DFT results

Compound; Symmetry; Functional; Result
Ag3NiY4; P4/mmm; r²SCAN; "imaginary part of the dielectric constant due to interband transitions at 3 eV 6.0; imaginary part of the dielectric constant due to interband transitions at 5 eV 6.7"
GaHf3; Cmcm; r²SCAN; "imaginary part of the dielectric constant due to interband transitions at 0.5 eV 40; imaginary part of the dielectric constant due to interband transitions at 0.75 eV 30; imaginary part of the dielectric constant due to interband transitions at 1 eV 25; imaginary part of the dielectric constant due to interband transitions at 1.25 eV 27; imaginary part of the dielectric constant due to interband transitions at 1.5 eV 21; imaginary part of the dielectric constant due to interband transitions at 2 eV 22"
Ru3V2Nb; P4/mmm; r²SCAN; "imaginary part of the dielectric constant due to interband transitions at 3 eV 34; imaginary part of the dielectric constant due to interband transitions at 5 eV 13"
Ca2Ni3Ge; R-3m; r²SCAN; "imaginary part of the dielectric constant due to interband transitions at 0.5 eV 88; imaginary part of the dielectric constant due to interband transitions at 0.75 eV 72; imaginary part of the dielectric constant due to interband transitions at 1 eV 32; imaginary part of the dielectric constant due to interband transitions at 1.25 eV 27; imaginary part of the dielectric constant due to interband transitions at 1.5 eV 19; imaginary part of the dielectric constant due to interband transitions at 2 eV 9.5"
FeB4; Immm; r²SCAN; "imaginary part of the dielectric constant due to interband transitions at 0.5 eV 4.4; imaginary part of the dielectric constant due to interband transitions at 0.75 eV 4.5; imaginary part of the dielectric constant due to interband transitions at 1 eV 5.1; imaginary part of the dielectric constant due to interband transitions at 1.25 eV 5.9; imaginary part of the dielectric constant due to interband transitions at 1.5 eV 6.9; imaginary part of the dielectric constant due to interband transitions at 2 eV 9.9"
HfTi3As2; I4mm; r²SCAN; "imaginary part of the dielectric constant due to interband transitions at 3 eV 12; imaginary part of the dielectric constant due to interband transitions at 5 eV 9.7"
GaCu2Ni2; C2/m; r²SCAN; "imaginary part of the dielectric constant due to interband transitions at 3 eV 9.9; imaginary part of the dielectric constant due to interband transitions at 5 eV 8.3"
Sn2Ag2LaCa2; R-3m; r²SCAN; "imaginary part of the dielectric constant due to interband transitions at 3 eV 9.7; imaginary part of the dielectric constant due to interband transitions at 5 eV 6.2"
Y6Ni2Ru; Immm; r²SCAN; "imaginary part of the dielectric constant due to interband transitions at 3 eV 14; imaginary part of the dielectric constant due to interband transitions at 5 eV 5.3"
InNb3Ti; C2/m; r²SCAN; "imaginary part of the dielectric constant due to interband transitions at 3 eV 19; imaginary part of the dielectric constant due to interband transitions at 5 eV 11"
AuAg3Sc; Cm; r²SCAN; "imaginary part of the dielectric constant due to interband transitions at 3 eV 12; imaginary part of the dielectric constant due to interband transitions at 5 eV 6.6"
Mo6RbSe7; R-3; r²SCAN; "imaginary part of the dielectric constant due to interband transitions at 3 eV 10; imaginary part of the dielectric constant due to interband transitions at 5 eV 10"
Al8Fe4U; I4/mmm; r²SCAN; "imaginary part of the dielectric constant due to interband transitions at 0.5 eV 51; imaginary part of the dielectric constant due to interband transitions at 0.75 eV 42; imaginary part of the dielectric constant due to interband transitions at 1 eV 40; imaginary part of the dielectric constant due to interband transitions at 1.25 eV 38; imaginary part of the dielectric constant due to interband transitions at 1.5 eV 34; imaginary part of the dielectric constant due to interband transitions at 2 eV 23"
ZnCuV2; Pmma; r²SCAN; "imaginary part of the dielectric constant due to interband transitions at 0.5 eV 75; imaginary part of the dielectric constant due to interband transitions at 0.75 eV 62; imaginary part of the dielectric constant due to interband transitions at 1 eV 47; imaginary part of the dielectric constant due to interband transitions at 1.25 eV 28; imaginary part of the dielectric constant due to interband transitions at 1.5 eV 22; imaginary part of the dielectric constant due to interband transitions at 2 eV 19"
BaIrSi; Cmce; r²SCAN; "imaginary part of the dielectric constant due to interband transitions at 3 eV 7.1; imaginary part of the dielectric constant due to interband transitions at 5 eV 6.4"
Sn9La2Ca; P4/mmm; r²SCAN; "imaginary part of the dielectric constant due to interband transitions at 3 eV 10; imaginary part of the dielectric constant due to interband transitions at 5 eV 5.9"